Simulation summary

Compound; Symmetry; Functional; Reflectance (450 nm) [%]; Reflectance (550 nm) [%]; Reflectance (633 nm) [%]; Reflectance (650 nm) [%]
Y3Mg3Pd2Pt; P-62m, hexagonal; r²SCAN; 47; 60; 61; 62
Sr2PdIn3; P6_3/mmc, hexagonal; r²SCAN; 54; 51; 54; 56
Ba2Mg2SnSi; P4mm, tetragonal; r²SCAN; 46; 49; 52; 51
BaSnSb; P-6m2; r2SCAN+rVV10; 47; 42; 41; 41
ZrTiMo; Imma; r²SCAN; 61; 63; 59; 59
La2ScPd3Sn4; P-4m2, tetragonal; r²SCAN; 45; 50; 48; 49
Ta7Ir6; R-3m, rhombohedral; r²SCAN; 55; 55; 54; 54
LaRhAs; I4_1md, tetragonal; r²SCAN; 41; 49; 55; 53
Ta4BP; P4/mcc; r²SCAN; 51; 53; 55; 56
Sc2TaPd9; P4/mmm, tetragonal; r²SCAN; 61; 61; 61; 60
HoCo2Ge2; I4/mmm; r²SCAN; 43; 41; 45; 45
La3BiO2; I4/mmm, tetragonal; r²SCAN; 38; 27; 18; 17
LaAc3N4; Cmmm, orthorhombic; r²SCAN; 21; 21; 22; 22
UHg2; P6/mmm; r²SCAN; 60; 61; 61; 62
LaPd2Sn2; I4/mmm; r²SCAN; 32; 42; 49; 49
Ti3Co2Pt; P4/mmm; r²SCAN; 51; 47; 45; 45
Nb5Mo; Cmmm, orthorhombic; r²SCAN; 59; 57; 58; 58
Ca2TiNbN4; P2/m, monoclinic; r²SCAN; 33; 31; 24; 23
Co2BeGe; Fm-3m, cubic; r²SCAN; 49; 51; 51; 51
Ba9Pb3N2; P-3m1; r²SCAN; 43; 47; 46; 44
ZnIn2; I4/mcm, tetragonal; r²SCAN; 90; 90; 90; 90
CaNi12B6; R-3m, rhombohedral; r²SCAN; 49; 54; 60; 60
Pd3Zn3Si; R-3m, rhombohedral; r²SCAN; 49; 65; 73; 73
CoNiCu; P4/nmm, tetragonal; r²SCAN; 61; 68; 67; 68
Ca4In3Ge; Pmm2, orthorhombic; r²SCAN; 45; 52; 51; 53
Cr2CoNi9; P4/mmm, tetragonal; r²SCAN; 64; 61; 64; 65
ZrTi4N6; Cmcm, orthorhombic; r²SCAN; 34; 28; 20; 18
BaAc2Tl3; P4/mmm, tetragonal; r²SCAN; 60; 67; 68; 68
RbGaSnTe3; Cmcm; r2SCAN+rVV10; 36; 34; 35; 34
PdO2 (palladium(IV) oxide); P4_2/mnm, tetragonal; r²SCAN; 38; 34; 26; 26
Ta5Rh4Pd; P4/mmm, tetragonal; r²SCAN; 57; 58; 54; 53
ZrNiPt2; P4/mmm, tetragonal; r²SCAN; 62; 57; 59; 59